Calculated properties

trigonal Ga₄N₂PAs (space group P3m1), P3m1 atomic arrangement with 20% mixed pairs | r²SCAN | volume 16 Å³ per atom
rhombohedral TiMo₃ (space group R3̄m), (112̄0)-plane biaxial strain: -3% | optB88-vdW | density of states within about 0.2 eV of the Fermi level 0.798 states/eV per atom | mean Fermi velocity 5.401 10⁵ m/s
orthorhombic La₂BiSbO₄Te₂ (space group Amm2) | MS-PBEl | volume 21 Å³ per atom
monoclinic La₂C₂As₄ClF (space group Pm) | PET-MAD-S 1.6 (machine-learned potential) (remark: without LO-TO splitting) | top optical phonon 1129 cm⁻¹